DFT results

r2SCAN on HSE06 geometries predicts that the oxygen-vacancy pair (OC–VSi) in beta-carborundum (3C polytype, charge -1, spin 1/2, about Cs symmetry, nucleus: C with 4 Si at 1.88 to 1.91 Å, 2.94 Å from the atom with the most spin, mean of 2 alike) (remark: in a test radical the isotropic part was over 25% off the all-electron value) has a carbon-13 contact hyperfine coupling of 18.7 MHz and an axial component b of the carbon-13 hyperfine tensor (A∥ = a + 2b) of 3.97 MHz.
DD-PBE0 on HSE06 geometries predicts that the arsenic-vacancy pair (AsC–VC) in cubic diamond (carbon) (charge 0, spin 1/2, about C2h symmetry, nucleus: C with 3 C at 1.51 to 1.54 Å and 1 As at 2.01 Å, with the most spin, mean of 4 alike) has a carbon-13 contact hyperfine coupling of 54.4 MHz, an axial component b of the carbon-13 hyperfine tensor (A∥ = a + 2b) of 18.8 MHz and a spin density integrated over the atom's Voronoi cell of 0.160 electrons.